Calculated properties

## monoclinic GeS₂(001)/tetragonal SnO₂(110)
r2SCAN+rVV10 results
ideal work of separation (W_sep): 0.295 J/m2
shortest film–substrate distance: 2.69 Å
interface dipole barrier: -0.433 eV

## Pmn21 Cu2MgSiS4(010) on P21/m V2O5(001)
r2SCAN+rVV10 results
ideal work of separation (W_sep): 0.366 J/m2
shortest film–substrate distance: 1.94 Å
interface dipole barrier: -2.04 eV

## cubic RbCl(100)/rhombohedral RhF₃(101̄4)
r2SCAN+rVV10 results
ideal work of separation (W_sep): 1.04 J/m2
shortest film–substrate distance: 2.37 Å
interface dipole barrier: -3.24 eV

## cubic AlP(110)/HfO₂(010) [Pbca]
r2SCAN+rVV10 results
ideal work of separation (W_sep): 2.10 J/m2
shortest film–substrate distance: 1.78 Å
interface dipole barrier: 0.782 eV